Calculated properties

Task: estimate the r2SCAN meta-GGA result for Zn3Cd3S2Se2Te2 (Pm) (superlattice with 1/1 periodicity) (remark: doubtful: it includes the strain energy of another functional's geometry).
Answer: formation energy -0.72 eV per atom

Task: estimate the PBE+D3(BJ) result for a freestanding sheet of SnS2 (tin(IV) sulfide) (double layer, interlayer rotation 180°, S–S eclipsed across the interface).
Answer: lattice constant a 3.654 Å, mean distance to the nearest neighbour 2.579 Å, height between the outermost atoms 9.583 Å and spacing of the two layers' centres 6.614 Å

Q: What does DFT-LDA give for a freestanding sheet of GaS (gallium(II) sulfide) (2L, parallel, top-layer S over bottom-layer Ga)?
A: The ionization potential is 6.12 eV.

Q: What does WC give for Ti2TaNbCu2Ru2 (Pmm2) (2 + 2 superlattice) (remark: doubtful: it includes the strain energy of another functional's geometry)?
A: The formation energy is -0.23 eV per atom.